{"compound": "HfO₂(1̄11) (monoclinic, hydroxylated, terminal OH 2.3/nm², bridging OH 2.3/nm²)", "system": "reaction Ru(tmm)(CO)3 → Ru(tmm)(CO)2* + CO (Ru(tmm)(CO)3 = tricarbonyl(trimethylenemethane)ruthenium), A = 1.31 nm² per cell", "method": "r2SCAN+rVV10", "remark": "this method missed its lab check on barriers", "activation barrier (from the adsorbed state) [eV]": 1.49, "transition-state energy (relative to the separated reactants) [eV]": 0.54}
{"compound": "H-passivated Si(100)-2×1 with each dimer atom bonded to one H", "system": "reaction Si-H* + Hf(OiPr)4 → Si-Hf(OiPr)3* + iPrOH (Hf(OiPr)4 = tetraisopropoxohafnium), A = 2.36 nm² per cell", "method": "ωB97M-V//r2SCAN+rVV10", "remark": "r2SCAN+rVV10 missed its lab check on barriers", "activation barrier (from the adsorbed state) [eV]": 1.30, "transition-state energy (relative to the separated reactants) [eV]": 0.39}
{"compound": "clean Ir(111) surface", "system": "reaction RuCp2 → C10H9Ru* + H* (by C-H scission; RuCp2 = bis(cyclopentadienyl)ruthenium), A = 1.02 nm² per cell", "method": "RPBE//r2SCAN+rVV10", "remark": "r2SCAN+rVV10 missed its lab check on barriers; a higher saddle may lie on the way; crowded by its periodic images; the adsorbed molecule has a nearly broken bond", "activation barrier (from the adsorbed state) [eV]": 1.50}
{"compound": "TiN (100), bare", "system": "reaction [C6H5O3P]H* + MoCl5 → [C6H5O3P]MoCl4* + HCl at a full inhibitor layer of phenylphosphonic acid (bound by PhPO3H2 → PC6H6O3* + ½ H2; 4.5 per nm²), less one molecule per cell,, A = 1.78 nm² per cell", "method": "rev-vdW-DF2//r2SCAN+rVV10", "remark": "not checked against measurements; an unconfirmed saddle; the adsorbed precursor is ionized, so this holds only at about one per cell", "activation barrier (from the adsorbed state) [eV]": 2.32}
{"compound": "amorphous SiO2 with 4.1 OH per nm²", "system": "reaction O-H* + Ir(MeCp)(chd) → O-Ir(chd)* + MeCpH (Ir(MeCp)(chd) = (1,3-cyclohexadiene)(methylcyclopentadienyl)iridium), 1.45 nm² cell", "method": "ωB97M-V//r2SCAN+rVV10", "remark": "r2SCAN+rVV10 missed its lab check on barriers; a lower path may exist; one patch of a glass that a learned potential made; the slab has a lower form", "activation barrier (from the adsorbed state) [eV]": 2.17, "transition-state energy (relative to the separated reactants) [eV]": 1.00}
{"compound": "amorphous Si3N4 with 4.3 NH2 and 4.3 NH per nm²", "system": "reaction N-H* + HfCp(NMe2)3 → N-Hf(C5H5)(NMe2)2* + HNMe2 (HfCp(NMe2)3 = (cyclopentadienyl)tris(dimethylamido)hafnium), 1.16 nm² cell", "method": "ωB97M-V//r2SCAN+rVV10", "remark": "r2SCAN+rVV10 missed its lab check on barriers; a lower, reacted state exists; its edge-sharing tetrahedra may be unusually reactive; one patch of a glass that a learned potential made; the slab has a lower form", "activation barrier (from the adsorbed state) [eV]": 0.67}
{"compound": "clean W(110) surface", "system": "reaction MoCl5 → MoCl4* + Cl* at a full inhibitor layer of phenylphosphonic acid (bound by PhPO3H2 → PC6H6O3* + ½ H2; 2.0 per nm²), A = 1.48 nm² per cell", "method": "rev-vdW-DF2//r2SCAN+rVV10", "remark": "not checked against measurements; from a constrained structure, not a true saddle; the adsorbed precursor is ionized, so this holds only at about one per cell", "activation barrier (from the adsorbed state) [eV]": 2.63}
{"compound": "clean Ru(0001) surface", "system": "reaction CH3O3S* + H2O → MeSO3H + OH* at a full inhibitor layer of methanesulfonic acid (bound by MeSO3H → CH3SO3* + ½ H2; 5.7 per nm²), A = 1.57 nm² per cell", "method": "RPBE//r2SCAN+rVV10", "remark": "r2SCAN+rVV10 missed its lab check on layers' densities and losses; the reference surface relaxed to a lower form; the top comes before the co-reactant splits", "activation barrier (from the adsorbed state) [eV]": 4.48, "transition-state energy (relative to the separated reactants) [eV]": 4.17}
{"compound": "clean Cu(110) surface", "system": "reaction [C6H6N]* + MoCl5 → Cl* + [C6H6N]MoCl4* at a full inhibitor layer of aniline (bound by aniline → C6H6N* + ½ H2; 3.7 per nm²), A = 1.08 nm² per cell", "method": "rev-vdW-DF2//r2SCAN+rVV10", "remark": "not checked against measurements; a lower path may exist; an unconfirmed saddle; the adsorbed precursor is ionized, so this holds only at about one per cell", "activation barrier (from the adsorbed state) [eV]": 0.95}
{"compound": "clean, unfunctionalized surface of amorphous Al₂O₃", "system": "reaction Ru(PhEt)(Et-chd) → Ru(PhEt)* + Et-chd (Ru(PhEt)(Et-chd) = (1-ethyl-1,4-cyclohexadiene)(ethylbenzene)ruthenium), A = 1.11 nm² per cell", "method": "ωB97M-V//r2SCAN+rVV10", "remark": "r2SCAN+rVV10 missed its lab check on barriers; a higher saddle may lie on the way; a lower path may exist; crowded by its periodic images; includes a rearrangement of the surface; one patch of a glass that a learned potential made; the saddle may be that of another motion", "activation barrier (from the adsorbed state) [eV]": 1.90}